Computed values

Calculations on KLi2H3S3 (Cm) with DFT-HSE06 yield a calculated Eg^dir of 4.52 eV. With r2SCAN0, we obtain for rhombohedral CdSnF₆ (R3̄, no. 148) a calculated Eg^dir of 7.63 eV, a crystallographic density Dx of 4.62 g/cc and a formation energy with respect to competing phases of -83 meV atom⁻¹. With r2SCAN+rVV10, we obtain for monoclinic CsSbBSe₃ (C2/m, no. 12) a calculated Eg^dir of 1.86 eV. Calculations on cubic CaH₂ (Fm3̄m, no. 225) with DFT-HSE06 yield a calculated Eg^dir of 4.17 eV.